Compound; Space group; Case; Theory; Remark; Result
monoclinic hafnium(IV) oxide; P21/c; In on the Hf site paired with Nb on the Hf site (In_Hf–Nb_Hf), net magnetization 0 μB (q = 0), 1 μB (q = -1); HSE06; "the host also self-traps holes; such energies were too low in their lab check"; "vertical emission energy if radiative (hole capture at charge -1) 3.09 eV; vertical photoionization energy (hole release from charge 0) 4.94 eV"
m-zirconium(IV) oxide; -; vanadium on the Zr site, net magnetization 2 μB (q = -1), 3 μB (q = -2); HISS; "the host also self-traps holes; such values missed their lab check"; "vertical emission energy if radiative (hole capture at charge -2) 3.79 eV; vertical photoionization energy (hole release from charge -1) 6.12 eV"
cuprite red copper oxide; -; Cu monovacancy (V_Cu), total spin moment of 1 μB in the 0 charge state and 0 μB in the -1 charge state, with a metastable structure in the 0 charge state; HISS; such values missed their lab check; "vertical emission energy if radiative (electron capture at charge 0) 2.26 eV; vertical photoionization energy (electron release from charge -1) 2.48 eV; vertical emission energy if radiative (hole capture at charge -1) 0.38 eV; vertical photoionization energy (hole release from charge 0) 0.59 eV"
zircon (ZrSiO4); -; N on the O site (N_O), net magnetization 0 μB (q = +1), 1 μB (q = 0); HISS; "one charge is never the lowest (negative U); the same atoms are lower as another defect; a lower electronic state was found; such values missed their lab check"; "vertical emission energy if radiative (electron capture at charge +1) 0.39 eV; vertical photoionization energy (hole release from charge +1) 7.03 eV"
rhombohedral perovskite lanthanum aluminium oxide; -; Ni on the Al site (Ni_Al), net magnetization 0 μB (q = +1), 1 μB (q = 0); HISS; such values missed their lab check; "vertical emission energy if radiative (electron capture at charge +1) 3.39 eV; vertical photoionization energy (electron release from charge 0) 5.95 eV; vertical emission energy if radiative (hole capture at charge 0) 0.21 eV; vertical photoionization energy (hole release from charge +1) 2.77 eV"
bixbyite diindium trioxide; -; N on the O site paired with interstitial H (N_O–H_i), total spin moment of 1 μB in the +3 charge state and 0 μB in the +2 charge state, with a metastable structure in the +2 charge state; DD-r2SCAN; "it has rearranged away from the named sites; one charge is never the lowest (negative U); the pair isn't bound at some charges; such values missed their lab check"; "vertical emission energy if radiative (electron capture at charge +3) 0.14 eV; vertical photoionization energy (electron release from charge +2) 3.02 eV"
sapphire (aluminum(III) oxide); -; As on the O site (As_O), net magnetization 1 μB (q = +2), 0 μB (q = +1); r2SCAN; "one charge is never the lowest (negative U); such energies were too low in their lab check"; "vertical emission energy if radiative (electron capture at charge +2) 3.45 eV; vertical photoionization energy (electron release from charge +1) 6.15 eV; vertical emission energy if radiative (hole capture at charge +1) 1.00 eV; vertical photoionization energy (hole release from charge +2) 3.70 eV"
bixbyite yttrium sesquioxide; -; Ni on the Y site (Ni_Y), at the Y site with 6 O neighbors (average distance 2.28 Å), spin moment 1 μB in the +2 charge state and 0 μB in the +1 charge state, with the +2 charge state in a metastable structure; HSE06; "the same atoms are lower as another defect; such energies were too low in their lab check"; vertical emission energy if radiative (electron capture at charge +2) 4.02 eV
hexagonal lanthanum sesquioxide; P-3m1; C on the O site (C_O), net magnetization 2 μB (q = +2), 1 μB (q = +1); DD-r2SCAN; "one charge is never the lowest (negative U); the host also self-traps holes; such values missed their lab check"; "vertical emission energy if radiative (hole capture at charge +1) 2.46 eV; vertical photoionization energy (hole release from charge +2) 4.57 eV"
AlN (aluminium nitride); -; Mo on the Al site (Mo_Al), net magnetization 0 μB (q = +3), 1 μB (q = +2); HISS; such values missed their lab check; "vertical emission energy if radiative (electron capture at charge +3) 4.55 eV; vertical photoionization energy (electron release from charge +2) 6.28 eV; vertical emission energy if radiative (hole capture at charge +2) 0.33 eV; vertical photoionization energy (hole release from charge +3) 2.07 eV"
wurtzite GaN; P63mc; Be on Ga's site next to a vacancy of Ga, net spin 2 μB at charge 0 and 3 μB at charge -1; r2SCAN; "the same atoms are lower as another defect; may be a broken-symmetry spin state; the spin is unsure; such energies were too low in their lab check"; "vertical emission energy if radiative (electron capture at charge 0) 1.61 eV; vertical photoionization energy (electron release from charge -1) 2.27 eV; vertical emission energy if radiative (hole capture at charge -1) 0.10 eV; vertical photoionization energy (hole release from charge 0) 0.75 eV"
HfZrO4 (hafnium zirconate); Pc; La on the Zr site paired with an O monovacancy (La_Zr–V_O), O position, neighbour shell 1 Hf + 2 Zr averaging 2.11 Å, spin moment 1 μB at q = 0, 0 μB at q = -1; HISS; such values missed their lab check; "vertical emission energy if radiative (electron capture at charge 0) 0.39 eV; vertical photoionization energy (electron release from charge -1) 2.18 eV"
rutile tin(IV) oxide; -; Cu on the Sn site (Cu_Sn), total spin moment of 4 μB in the +1 charge state and 3 μB in the 0 charge state, with a metastable structure in the 0 charge state; HISS; "the spin is unsure; such values missed their lab check"; "vertical emission energy if radiative (electron capture at charge +1) 1.82 eV; vertical photoionization energy (hole release from charge +1) 2.23 eV"
Si (elemental silicon); -; substitutional Au paired with substitutional Bi (Au_Si–Bi_Si), total spin moment of 3 μB in the +1 charge state and 2 μB in the 0 charge state, with a metastable structure in the 0 charge state; HSE06; "the spin is unsure; such energies were too low in their lab check"; "vertical emission energy if radiative (electron capture at charge +1) 0.81 eV; vertical photoionization energy (electron release from charge 0) 0.99 eV; vertical emission energy if radiative (hole capture at charge 0) 0.15 eV; vertical photoionization energy (hole release from charge +1) 0.33 eV"
rutile titanium(IV) oxide; -; Re on the Ti site (Re_Ti), total spin moment of 1 μB in the +2 charge state and 2 μB in the +1 charge state, with a metastable structure in the +1 charge state; HSE06; "depends on the cell's size; such energies were too low in their lab check"; "vertical emission energy if radiative (electron capture at charge +2) 0.35 eV; vertical photoionization energy (electron release from charge +1) 2.08 eV"
InP (indium monophosphide); -; Ti on the In site (Ti_In), net magnetization 0 μB (q = +1), 1 μB (q = 0); DD-r2SCAN; such values missed their lab check; "vertical emission energy if radiative (electron capture at charge +1) 0.57 eV; vertical photoionization energy (electron release from charge 0) 0.94 eV; vertical emission energy if radiative (hole capture at charge 0) 0.54 eV; vertical photoionization energy (hole release from charge +1) 0.91 eV"
zinc-blende GaAs; F-43m; Se on As's site next to a vacancy of As, net spin 1 μB at charge +1 and 0 μB at charge 0; DD-r2SCAN; "one charge is never the lowest (negative U); such values missed their lab check"; "vertical emission energy if radiative (electron capture at charge +1) 0.59 eV; vertical photoionization energy (hole release from charge +1) 0.76 eV"
wurtzite beryllium monoxide; P63mc; O monovacancy (V_O), net magnetization 1 μB (q = +1), 0 μB (q = 0); HISS; such values missed their lab check; "vertical emission energy if radiative (electron capture at charge +1) 4.11 eV; vertical photoionization energy (electron release from charge 0) 7.96 eV; vertical emission energy if radiative (hole capture at charge 0) 2.89 eV; vertical photoionization energy (hole release from charge +1) 6.74 eV"
beta-trisilicon tetranitride; -; N monovacancy paired with interstitial H (V_N–H_i), at the N site with 3 Si neighbors (average distance 1.74 Å), spin moment 0 μB in the 0 charge state and 1 μB in the -1 charge state, with the 0 charge state in a metastable structure; HISS; "one charge is never the lowest (negative U); such values missed their lab check"; "vertical emission energy if radiative (electron capture at charge 0) 0.60 eV; vertical photoionization energy (electron release from charge -1) 3.67 eV; vertical emission energy if radiative (hole capture at charge -1) 2.95 eV; vertical photoionization energy (hole release from charge 0) 6.02 eV"
α-quartz silicon(IV) oxide; P3221; interstitial F (F_i), total spin moment of 0 μB in the +1 charge state and 1 μB in the 0 charge state, with a metastable structure in the +1 charge state; HISS; "the same atoms are lower as another defect; such values missed their lab check"; "vertical emission energy if radiative (electron capture at charge +1) 1.66 eV; vertical photoionization energy (hole release from charge +1) 7.31 eV"
ZnO (zinc monoxide); -; N on the O site paired with interstitial H (N_O–H_i), total spin moment of 1 μB in the +1 charge state and 0 μB in the 0 charge state, with a metastable structure in the +1 charge state; DD-r2SCAN; such values missed their lab check; "vertical emission energy if radiative (electron capture at charge +1) 1.17 eV; vertical photoionization energy (hole release from charge +1) 2.18 eV"
MgO; Fm-3m; Sn on Mg's site, net spin 1 μB at charge +1 and 0 μB at charge 0; HSE06; "one charge is never the lowest (negative U); such energies were too low in their lab check"; "vertical emission energy if radiative (electron capture at charge +1) 0.85 eV; vertical photoionization energy (electron release from charge 0) 3.57 eV; vertical emission energy if radiative (hole capture at charge 0) 2.97 eV; vertical photoionization energy (hole release from charge +1) 5.68 eV"
cubic C (carbon); Fd-3m; substitutional In (In_C), net magnetization 1 μB (q = 0), 0 μB (q = -1); r2SCAN; such energies were too low in their lab check; "vertical emission energy if radiative (electron capture at charge 0) 2.93 eV; vertical photoionization energy (electron release from charge -1) 3.18 eV; vertical emission energy if radiative (hole capture at charge -1) 1.18 eV; vertical photoionization energy (hole release from charge 0) 1.43 eV"
InGaZnO4; P2/m; Sn on Ga's site next to a vacancy of Zn, with its cations ordered, net spin 1 μB at charge +2 and 0 μB at charge +1; HSE06; "one charge is never the lowest (negative U); such energies were too low in their lab check"; "vertical emission energy if radiative (electron capture at charge +2) 0.41 eV; vertical photoionization energy (hole release from charge +2) 2.61 eV"